DFT results

We ran r2SCAN on Li2MoFeAs2 (P-4m2) and found that its V/N is 15.9 Å^3/atom. When the Mg-Ni compound MgNi11 (C2/m) is calculated with r2SCAN, the maximum local moment m_max is 0.82 μB, the μ0M is 0.64 T, the abs(P(EF)) is 68 % and the energy by which FM order is favored over the best competing order is 89 meV per magnetic atom. We ran r2SCAN on manganese iron zinc carbide (Mn5Fe2ZnC2) (Immm) and found that its V/N is 12.1 Å^3/atom. When NaMnO2 (I41/amd) is calculated with r2SCAN+U+rVV10, the calculated density is 4.35 g cm⁻³. As measured, NaMnO2 (β, Pmmn) has a density of 4.2 g/cm³.